Simulation summary

Calculations on V2MnRu4Sn (P4/mmm) with r2SCAN meta-GGA yield a shear modulus of 107 GPa and a Young's modulus of 277 GPa. Calculations on RhPd2Pt6 (Immm) with DFT (PBE) yield a density of 17.85 g/cm³, a cohesive energy of 5.16 eV/atom and a states at Fermi level of 2.31 per eV per atom. Calculations on Ta3Co2SiB2 (Cmcm) with DFT (PBE) yield a formation energy of -0.6 eV/atom. Calculations on LuBrF2 (Cmcm) with HSE06+D3 yield a theoretical band gap of 5.6 eV. With r2SCAN meta-GGA, we obtain for Y2Co15Cu2 (C2/m) a density of 8.16 g/cm³, an energy above competing phases of 19 meV/atom, a cohesive energy of 4.64 eV/atom and a states at Fermi level of 0.72 per eV per atom. Calculations on NbAuZn (P-6m2) with r2SCAN meta-GGA yield a density of 12.05 g/cm³, an energy above competing phases of 106 meV/atom, a cohesive energy of 3.89 eV/atom and a states at Fermi level of 0.76 per eV per atom. With r2SCAN meta-GGA, we obtain for CsNaThF6 (R-3) a net magnetic moment of 0.0 μB/atom. With r2SCAN+U, we obtain for AgVF7 (P-1) a formation energy of -2.3 eV/atom. Calculations on MnNiAs (P-62m) with DFT (PBE) yield a volume of 13 Å³/atom. With r2SCAN meta-GGA, we obtain for EuScO3 (R3c) a net magnetic moment of 1.2 μB/atom. Calculations on Mn2CoGe2 (I4/mmm) with r2SCAN meta-GGA yield a formation energy of 0.0 eV/atom. With r2SCAN+rVV10, we obtain for CsCoO2 (P212121) a net magnetic moment of 0.0 μB/atom. With DFT (PBE), we obtain for Lu2TiO5 (C2/c) a theoretical least direct gap of 3.00 eV. Calculations on BaMnZnP2 (I-4m2) with r2SCAN linear response, mean field yield a mean-field Néel temperature by linear response of 745 K. Calculations on FeBe (P63/mmc) with r2SCAN meta-GGA yield a formation energy of -0.1 eV/atom. With r2SCAN meta-GGA, we obtain for Cu2NiO3 (Pmmn) a formation energy of -0.9 eV/atom.